formula & symmetry & case & method & remark & result \\
\hline
baddeleyite-type hafnium oxide & - & complex of Ca on the Hf site and an O vacancy defect (Ca_Hf–Vac_O), charge -1, spin 1/2, on the O site with 3 Hf at a mean 2.08 Å, about C1 symmetry, nucleus: Hf with 6 O at 2.03 to 2.22 Å, with the most spin & HSE06 & hardly checked against measurements for such a metal; the orbital term is left out, and may be large; the isotropic part lacks core polarization & ¹⁷⁷Hf isotropic hyperfine parameter a_iso 207 MHz; ¹⁷⁷Hf anisotropic hyperfine parameter b (A∥ = a + 2b) 14.9 MHz \\
amorphous In-Zn oxide (In:Zn = 1:3) & - & Zn atom (neighbours O at 1.98, 1.99 and 2.08 Å; H at 1.58 Å; nearest metal Zn at 3.00 Å; 1.58 Å from the defect) at an O vacancy holding one H (charge -1; as H on metal; the missing O was bonded to 2 In and 2 Zn; nearest metals Zn at 2.1 Å, In at 2.2 Å, In at 2.3 Å, Zn at 2.8 Å and Zn at 3.0 Å) & r2SCAN ΔSCF & not checked against measurements; a learned potential made the glass; it may ionize in a larger cell; metals trap two of the electrons, and in HSE06 such forms are almost never as stable as charge +1; without the cell's charged background, about 0.2 eV higher per unit of positive charge & Zn 2p chemical shift in binding energy, referenced to the average of all Zn sites in the defect-free film 0.04 eV \\
a-Ga2O3 & - & O atom (bonded to 3 Ga at 1.80 to 1.90 Å), sample 5, generated by quenching, no defect introduced & LAK on r2SCAN geometries & such values missed their lab check; a learned potential made the glass & NQCC C_Q for ¹⁷O 3.78 MHz \\
VN & P-6m2 & Sc on V's site & PBEsol on r2SCAN geometries & not checked against measurements & solution energy of Sc relative to bulk Sc and bulk V 1.21 eV \\
gaseous SiMe2(NiPr2) & - & name: (diisopropylamido)dimethylsilicon & binary-encounter-Bethe (BEB) theory on G0W0 levels//ωB97X-D3(BJ) & not checked against measurements & total cross section for ionization by electron impact at 8 eV 0.295 Å²; total cross section for ionization by electron impact at 10 eV 0.874 Å²; total cross section for ionization by electron impact at 12 eV 1.74 Å²; total cross section for ionization by electron impact at 15 eV 4.71 Å²; total cross section for ionization by electron impact at 20 eV 11.8 Å²; total cross section for ionization by electron impact at 30 eV 21.7 Å² \\
a-InGaO (In:Ga = 1:5) & - & Ga atom (bonded to 4 O; 2.67 Å from the defect) at an O vacancy holding one H (charge +1; as H on metal; the missing O was bonded to 1 In and 2 Ga; nearest metals Ga at 1.7 Å, In at 2.2 Å, Ga at 2.8 Å, Ga at 3.0 Å and Ga at 3.3 Å) & LAK on r2SCAN geometries & such values missed their lab check; a learned potential made the glass; includes a lasting rearrangement of the glass & C_Q(⁷¹Ga) 13.9 MHz \\
HfZrO4 & Pc & C on O's site next to C on O's site, polar orthorhombic phase, Hf and Zr in alternate (001) planes, charge -1, spin 1/2, on the O site with 2 Hf and 2 Zr at a mean 2.19 Å and the O site with 2 Hf and 2 Zr at a mean 2.19 Å, about C1 symmetry, nucleus: Zr with 6 O at 2.04 to 2.76 Å and 2 C at 2.17 to 2.21 Å, 2.21 Å from the atom with the most spin & HSE06 & this charge is never the stable one & ∫(ρ↑ − ρ↓) dV over the atom's Voronoi cell 0.013 electrons; d contribution to the site's PAW-sphere spin magnetisation 0.007 electrons \\
substrate-free (0001) slab of 6 cation planes cut from hexagonal La2O3 (space group P-3m1) & - & indexed on a 3.9 × 3.9 × 6.1 Å cell, 2×2 cell, bare, doped with 1 Hf for La and 1 N for O per 53 Å² cell, dopants in the second cation layer & one-shot HSE06 on r2SCAN+rVV10 orbitals and geometries & the same calculation in r2SCAN+rVV10 missed its lab check & segregation energy from the film's middle (negative if favorable) -0.301 eV per Hf \\
monoclinic HfO2(001) between Ti3AlC(001) electrodes & - & O atom (bonded to 2 Hf at 2.01 to 2.02 Å and 1 Ti at 2.13 Å; 2.9 Å from the defect's centre; 2.1 Å into the monoclinic HfO2(001) from the electrode's outer plane) at interstitial C (0.5 Å outside the electrode's outer plane) in a stack & r2SCAN ΔSCF & atoms' shifts narrowly missed their lab check; one small model of the interface; the stack's own moments are left out & ΔBE (O 1s, same atom, with defect minus without) -0.16 eV \\
α-cristobalite SiO2(101) with 4.9 single silanols per nm² & - & band of the O-H stretch of hydrogen-bonded OH bonded to Si (one mode per cell) at the reacting site before the step Al-O-H* + Hf(NMe2)4 → Al-O-Hf(NMe2)3* + HNMe2 (earlier: AlMe3 monomer binds at O-H and loses Me as CH4, then H2O replaces the grafted group's Me with OH, releasing CH4 (twice)), 1.6 nm² cell & r2SCAN+rVV10 & not checked against measurements & IR intensity per cell from the dynamic dipole normal to the surface 250 km/mol \\
pristine molybdenum (110) substrate & - & O atom (in C11H10Co2O5; bonded to C, and to 3 Mo of the surface) of the adsorbed product of the step CCTBA → CO* + C11H10Co2O5* (CCTBA dissociates at its Co-C bond), surface coverage 0.89 nm⁻² & r2SCAN on r2SCAN+rVV10 geometries & the product may have lower forms & Bader atomic charge q(O) in the electronic ground state -1.17 e; final-state Bader charge of O, including the core-hole charge -0.78 e; screening electrons gained by the adsorbate with the core hole (Bader count, which overstates charge transfer) 0.83 \\
non-crystalline In–Ga–Zn oxide with [In]:[Ga]:[Zn] = 3:2:1 & - & O atom (bonded to 2 In and 1 Ga; 3.76 Å from the defect) at interstitial H (charge +1; as a hydroxyl; nearest metals In at 2.5 Å, In at 2.5 Å, In at 2.6 Å, In at 3.1 Å and Ga at 3.3 Å) & r2SCAN & not checked against measurements; a learned potential made the glass; without the cell's charged background, about 0.2 eV higher per unit of positive charge; with the core hole its sign may differ & O 1s BE shift (initial state only) vs. mean O BE of the defect-free film -0.41 eV; ΔEB(O 1s, initial state) with respect to the same site in the defect-free cell 0.14 eV \\
isolated Sn adatom on the bare ZrN(100) surface & - & - & RPBE & the same calculation in r2SCAN+rVV10 missed its lab check on barriers; the program warned about an electronic state & lowest hopping diffusion barrier 1.177 eV \\
perovskite CaTiO3 with 1 Sr for Ca and 1 Hf for Ti in 8 formula units & - & one quasi-random cell, stress-free, space group P1, pseudocubic axes a ≤ b ≤ c & PBEsol on r2SCAN+rVV10 geometries & this method missed its lab check & optical relative permittivity parallel to a 5.95; high-frequency relative permittivity ε∞ in the b direction 5.85; high-frequency dielectric constant along c 5.87 \\
additional potassium atom in the amorphous La2Si2O7 matrix & - & charge state q = +1, arithmetic mean over cells & RPA on r2SCAN's orbitals & not checked against measurements; a learned potential made the glass; a lower path may be missing; from 1 of 2 cells & barrier change versus r2SCAN for 10 Å migration from the most stable site -0.01 eV \\
zircon-type ZrSiO4 & - & complex of N on the O site and P on the Si site (N_O–P_Si), charge +1, spin 1/2, about Cs symmetry, nucleus: Si with 4 O at 1.62 to 1.63 Å, 3.55 Å from the atom with the most spin, mean of 2 alike & HSE06 & - & ∫(ρ↑ − ρ↓) dV over the atom's Voronoi cell 0.000 electrons \\
a free-standing (010) film of 2 cation layers cut from polar orthorhombic (Pca21) ZrO2 & - & polar axis c, with 2 × (O replaced by 2 F) on each face per 27 Å² cell & r2SCAN on r2SCAN+rVV10 geometries & not checked against measurements; it may have no barrier to the lower form; only metastable & surface energy (mean of both faces, relative to the crystal and free HF and H2O at 0 K) -1.04 J m⁻²; E_rel w.r.t. bulk monoclinic P21/c, HF(g) and H2O(g) at 0 K -821.6 meV per cation \\
reaction Rh(acac)(cod)* → Rh(cyclo[CH2CH2CHCHCH2CHCHCH])(acac)* + H* on Rh(111) precovered with 23.5 B per nm² & - & 1.57 nm² cell, acac: acetylacetonate, cod: 1,5-cyclooctadiene & r2SCAN+rVV10//rev-vdW-DF2 & the same calculation in rev-vdW-DF2 missed its lab check on clean surfaces' barriers; the surface itself rearranges; an adsorbed state may be short-lived; the layer has a lower arrangement that the search missed; the search may have missed a lower arrangement of the layer; the slab's lower magnetic state isn't used & barrier height from the adsorbed reactant to the transition state 1.92 eV \\
LaAlO3 (amorphous) & - & reaction Al-O + NH3 → Al-NH2 + H-O of one molecule with one Al-O bond, for cleavage of an individual 1.78 Å Al–O bond chosen for a low-lying transition state, target Al bearing 4 O, departing O shared by 2 Al and 2 La at 99°, 109° and 136° to that bond & r2SCAN+rVV10 & this method missed its lab check on reaction energies; a learned potential made the glass; other bonds change too; the search is unsure in glasses with a metal; includes a lasting rearrangement of the glass & free energy change of the reaction at 25 °C with every gaseous species at 1 bar 0.82 eV; free energy change of the reaction at 400 °C with every gaseous species at 1 bar 1.44 eV; free energy change of the reaction at 900 °C with every gaseous species at 1 bar 2.21 eV \\
interstitial O near the SiO2/4H-SiC interfaces on both polar faces & - & 2.2 Å into the 4H-SiC from interface 2, the C face, (000-1), of 4H-SiC against SiO2, bonded to 3 Si at charge +2, bonded to 1 C + 2 Si at charge -2, Fermi level at the VBM of 4H-SiC, against O2 molecules & r2SCAN & one site in one model; includes a wider rearrangement of the stack; the defect moves or rebonds away from this site; its depth differs with its charge; not checked against measurements & defect formation energy E_f for q = +2 -2.17 eV \\
Ni(iPr-dad)2 adsorbed on Ni/Si-terminated NiSi(010) (axes b < a < c) & - & iPr-dad: 1,4-diisopropyl-1,4-diazabutadiene & r2SCAN+rVV10//rev-vdW-DF2 & the same calculation in rev-vdW-DF2 missed its lab check on binding energies & Gibbs adsorption energy within the harmonic approximation at 200 °C and 10 Pa -2.21 eV; Gibbs adsorption energy within the harmonic approximation at 300 °C and 10 Pa -1.87 eV; Gibbs adsorption energy within the harmonic approximation at 400 °C and 10 Pa -1.52 eV \\
low-k organosilicate glass (SiCOH) with a 1:3 CH3:Si ratio (Si30C10O55H30 supercell) & - & one NH3 molecule, at one supercell's bottleneck, with a closest H–H contact of 2.08 Å and its centre 1.11 Å from the nearest atom of the empty host & r2SCAN on r2SCAN+rVV10 geometries & not checked against measurements; the glass is a bond-switching model; a lower path may be missing; the top is approximate, as no saddle converged & permeation barrier (highest point on the lowest-barrier path through the glass, relative to the free gas) 0.46 eV; diffusion barrier (highest point on the lowest-barrier path through the glass, relative to the lowest-energy site) 0.78 eV \\
bare Co(0001) & - & O atom (in OH; bonded to H, and to 3 Co of the surface) of the adsorbed product of the step H2O → OH* + H* (H2O dissociates at a bond to H), coverage 1.19 per nm² & r2SCAN on r2SCAN+rVV10 geometries & the product may have lower forms & Bader atomic charge q(O) in the electronic ground state -1.26 e; final-state Bader charge of O, including the core-hole charge -1.03 e; screening electrons gained by the adsorbate with the core hole (Bader count, which overstates charge transfer) 0.45 \\
alpha-alumina & R-3c & complex of Mg on the Al site and N on the O site (Mg_Al–N_O), charge state +3, C1 symmetry & HSE06 at r2SCAN's lattice & - & ⟨d(N–O)⟩ over 2 O neighbors of the defect N 1.344 angstrom \\